First-principles data

Crystal  Space group  Functional  Calculated absorption onset energy minus bandgap [eV]  Absorption threshold for vertical transitions at α = 10 μm⁻¹ [eV]  Direct optical absorption coefficient α at λ = 589 nm [per μm]  Ideal solar cell efficiency for a 0.5 μm thick absorber with direct absorption only [%]
Ag2NpO10P2  No. 12  r²SCAN shifted to the HSE06 gap  0.61  3.46  0.00  4.2